Simulation summary

Q: What does N12 give for TaSe2 (space group R-3m) (-2.25% uniaxial strain along [11-20], other dimensions held)?
A: The density of states within about 0.2 eV of the Fermi energy is 0.536 states/eV per atom and the average Fermi velocity is 5.100 10⁵ m/s.

Q: What does WC give for tetragonal RuCoNiAl3 (space group P4mm) (+1% isotropic strain within the (110) plane)?
A: The density of states within about 0.2 eV of the Fermi energy is 0.398 states/eV per atom.

Task: estimate the DFT-r2SCAN result for orthorhombic LaCoC2 (space group Amm2).
Answer: density of states within about 0.2 eV of the Fermi energy 0.333 states/eV per atom and average Fermi velocity 1.941 10⁵ m/s

Task: estimate the DFT-PBEsol result for tetragonal MgNi2Al (space group P4/mmm).
Answer: density of states within about 0.2 eV of the Fermi energy 0.512 states/eV per atom, average Fermi velocity 4.858 10⁵ m/s, shear modulus (VRH average) 53.33 GPa, Young's modulus (Voigt–Reuss–Hill average) 139.7 GPa, elastic modulus C11 165.5 GPa and elastic modulus C12 98.36 GPa

Q: What does DFT-PBEsol give for hexagonal CaZn2Si2 (space group P63/mmc) (remark: doubtful)?
A: The density of states within about 0.2 eV of the Fermi energy is 0.451 states/eV per atom.

Q: What does DFT-r2SCAN give for orthorhombic Ta3Ga (space group Pmmn)?
A: The density of states within about 0.2 eV of the Fermi energy is 0.741 states/eV per atom.

Task: estimate the vdW-DF-cx result for hexagonal NiRh5 (space group P-6m2).
Answer: density of states within about 0.2 eV of the Fermi energy 1.761 states/eV per atom, spin polarization around the Fermi energy -1.62 % and largest local spin magnetic moment μ_spin 0.399 Bohr magnetons

Task: estimate the HSE06+D3(BJ) result for ZrTaSeTe3 (space group P3m1) (+1% biaxial strain in the (0001) plane).
Answer: density of states within about 0.2 eV of the Fermi energy 0.398 states/eV per atom, strain energy Es 2.166 meV atom⁻¹ and average in-plane stress (tensile positive) 1.192 GPa

Q: What does PBEsol+D3(BJ) give for orthorhombic Ba3Cu2O5 (space group Immm)?
A: The density of states within about 0.2 eV of the Fermi energy is 0.222 states/eV per atom.

Task: estimate the r²SCAN+rVV10 result for tetragonal Nb2MoCo (space group P4/mmm) (+1.2% axial strain in the [001] direction).
Answer: density of states within about 0.2 eV of the Fermi energy 0.603 states/eV per atom, average Fermi velocity 3.899 10⁵ m/s, spin polarization around the Fermi energy 50.20 % and largest local spin magnetic moment μ_spin 1.610 Bohr magnetons

Task: estimate the DFT-PBEsol result for tetragonal Y3Rh2Ag (space group P4/mmm) (+1.5% isotropic strain within the (001) plane) (remark: doubtful).
Answer: density of states within about 0.2 eV of the Fermi energy 0.719 states/eV per atom and strain energy Es 2.973 meV atom⁻¹

Task: estimate the DFT-PBEsol result for D022 NbPd3 (space group I4/mmm) (strained +3.6% in shear between [110] and [001]).
Answer: density of states within about 0.2 eV of the Fermi energy 0.465 states/eV per atom, average Fermi velocity 4.574 10⁵ m/s, strain energy Es 7.417 meV atom⁻¹ and shear stress σs 4.420 GPa

Task: estimate the DFT-r2SCAN result for orthorhombic ordered Ta0.25Nb0.75Mo (space group Pmmm) (-0.8% axial strain in the [010] direction).
Answer: density of states within about 0.2 eV of the Fermi energy 0.587 states/eV per atom, strain energy Es 0.735 meV atom⁻¹ and σ_uniaxial (tensile > 0) -1.762 GPa

Q: What does DFT-r2SCAN give for tetragonal CaCu3B (space group P4mm)?
A: The density of states within about 0.2 eV of the Fermi energy is 0.255 states/eV per atom.

Q: What does DFT-r2SCAN give for hexagonal ZrAuAl (space group P63mc)?
A: The density of states within about 0.2 eV of the Fermi energy is 0.265 states/eV per atom, the unscreened plasma energy averaged over polarisation directions is 1.953 eV, the free-carrier plasma energy in the ab plane is 2.133 eV, the Drude plasma frequency for light polarized along c is 1.530 eV, the direction-averaged ρλ is 43.83 10⁻¹⁶ Ω m² and the ab-plane ρ × λ is 41.92 10⁻¹⁶ Ω m².

Q: What does MS2 give for hexagonal AuIn (space group P63/mmc)?
A: The density of states within about 0.2 eV of the Fermi energy is 0.415 states/eV per atom and the average Fermi velocity is 10.28 10⁵ m/s.

Task: estimate the HISS result for orthorhombic NbWMo4 (space group Cmmm).
Answer: density of states within about 0.2 eV of the Fermi energy 0.359 states/eV per atom

Task: estimate the HISS result for NiAuBi3 (space group P21/m) (+4.5% shear strain between [010] and [001]).
Answer: density of states within about 0.2 eV of the Fermi energy 0.345 states/eV per atom, strain energy Es 1.581 meV atom⁻¹ and shear stress σs 0.502 GPa

Q: What does DFT-PBEsol give for tetragonal YNiCdSi2 (space group I-4m2)?
A: The density of states within about 0.2 eV of the Fermi energy is 0.236 states/eV per atom, the shear modulus (VRH average) is 61.58 GPa, the Young's modulus (Voigt–Reuss–Hill average) is 157.2 GPa, the elastic modulus C11 is 178.5 GPa, the elastic modulus C12 is 76.83 GPa and the elastic modulus C13 is 83.78 GPa.

Q: What does DFT-r2SCAN give for tetragonal NbRh3In2 (space group P4/mmm)?
A: The density of states within about 0.2 eV of the Fermi energy is 0.526 states/eV per atom.

Task: estimate the DFT-r2SCAN result for trigonal CoPd2Si6 (space group P-3m1) (using the CoNi2Si6 cell parameters).
Answer: density of states within about 0.2 eV of the Fermi energy 0.133 states/eV per atom

Q: What does DFT-PBEsol give for Zn4S2SeTe (space group R3m)?
A: The density of states within about 0.2 eV of the Fermi energy is 0.181 states/eV per atom.

Q: What does DFT-PBEsol give for RuNiSi2 (space group P4mm)?
A: The density of states within about 0.2 eV of the Fermi energy is 0.465 states/eV per atom, the average Fermi velocity is 2.558 10⁵ m/s, the shear modulus (VRH average) is 86.83 GPa, the Young's modulus (Voigt–Reuss–Hill average) is 229.6 GPa, the unscreened plasma energy averaged over polarisation directions is 3.201 eV and the free-carrier plasma energy in the ab plane is 2.853 eV.

Q: What does DFT-r2SCAN give for hexagonal TaNiAl (space group P-6m2) (using the TaNiGa cell parameters)?
A: The density of states within about 0.2 eV of the Fermi energy is 0.604 states/eV per atom, the average Fermi velocity is 2.668 10⁵ m/s, the spin polarization around the Fermi energy is -34.00 % and the largest local spin magnetic moment μ_spin is 0.237 Bohr magnetons.